First-principles data

formula  space group  theory  remark  total magnetic moment per atom [Bohr magnetons per atom]
La2CaSb2  P4/mbm, #127  r2SCAN  -  0.0
U2MnO6  P4_2/mnm, #136  r²SCAN+U  -  0.0
ZrTe2I2  Cm, #8  r²SCAN+D4  -  0.0
Y2CuO4  I4/mmm  r2SCAN  -  0.0
RuYCa2O6  P1, #1  r2SCAN  -  0.0
PdSrO3  Pm-3m, #221  r2SCAN  -  0.1
ReF4  I4/mmm, #139  r2SCAN  -  0.0
ScMn2SbO6  P2_1/c, #14  r²SCAN+rVV10  -  0.0
MnBO3  R-3, #148  r2SCAN  the magnetic order is undecided  0.2
vacancy-ordered double perovskite PdRb2Br6  -  HSEsol  -  0.0
CaBeO4H4  Fdd2, #43  r²SCAN+rVV10  -  0.0
ClF3  Pnma  r²SCAN+rVV10  -  0.0
Co2Na3O5  C2/m, #12  r²SCAN+U  the magnetic order is undecided  0.0
EuSbO2I  Cmcm, #63  r2SCAN  -  1.4
NaW2O6  Cmcm  r2SCAN  -  0.0
GaMgLi2  F-43m, #216  PBE  -  0.0
LaCl2  I4/mmm, #139  PBE  -  0.0
TlAgCuO4  C2/c  r2SCAN  -  0.0
ordered ZrI0.5Cl2.5  Amm2, #38  r²SCAN+rVV10  -  0.0
BiAs  Fm-3m  PBE  -  0.0
Hf2Mg2YLa3O12  P1, #1  r2SCAN  -  0.0
Fe3MnLi3O8  R-3m, #166  r²SCAN+U  -  0.0
MgBF4I  C2/c, #15  r2SCAN  -  0.0
Ti7Sb  Pm-3, #200  PBE  -  0.0